MgCu₂Se₂ in R3̄m, (112̄0) surface, d_slab = 11.7 Å | r2SCAN+D3(BJ)-ATM | surface formation energy 0.67 J/m²
ZrMoSi in Pnma, (001) surface, d_slab = 8.2 Å | r2SCAN meta-GGA | surface formation energy 2.54 J/m²
TiIrPt in P6₃/mmc, (101̄0) surface, d_slab = 11.3 Å | MACE-MPA-0 (machine-learned potential) | surface formation energy 2.17 J/m²
MnFe₃Co in Imm2, (110) surface, d_slab = 7.9 Å | DFT (PBEsol) (remark: doubtful) | surface formation energy 2.94 J/m²